DFT results

r2SCAN run on LuAlO3 (P21/m) finished: average distance from the Al site to its 5 nearest neighbors = 1.849 Å